Computed values

rhombohedral C1 N3 Ti2 Zr2 [R-3m, rhombohedral], in the unit cell of Hf2Zr2CN3 by vdW-DF-cx => calculated band gap 0.00 eV
monoclinic Ga3 Se2 Te1 [C2/m, monoclinic] by LDA => calculated band gap 1.09 eV
monoclinic Se1 Te1 [C2/m, monoclinic] by HSE06+D3(BJ) => calculated band gap 0.00 eV; vs observed: Se0.5Te0.5 (alloy, P3121): optical gap 0.75 eV (approximate, nominal composition, optical absorption)
tetragonal In3 Na1 P2 Te2 [P-4m2, tetragonal] by r2SCAN => calculated band gap 0.74 eV
sulvanite NbCu3Te4 [P-43m, cubic] by HSE06 => calculated band gap 1.48 eV
tetragonal TiIr, uniaxial strain ∥ [110]: -0.8% by r2SCAN+rVV10 => calculated band gap 0.00 eV; vs observed: unstrained TiIr (phase not stated): band gap 0 eV (a metal, no gap)
tetragonal ordered AlAs0.75Sb0.25 [P-4m2, tetragonal] by DD-RSH-CAM => calculated band gap 1.67 eV
monoclinic ordered Al0.5Ga0.5Se [Cm, monoclinic], in the unit cell of AlGaTe2 by LDA => calculated band gap 0.19 eV